DFT results

1. Pt2Ru2GeSi3 (space group Pm): PBEsol (remark: doubtful) near-Fermi-level density of states (DOS, window half-width ≈ 0.2 eV) 0.105 states/eV per atom
2. CsLaNi₄As₄ (space group C2/m): r2SCAN near-Fermi-level density of states (DOS, window half-width ≈ 0.2 eV) 0.656 states/eV per atom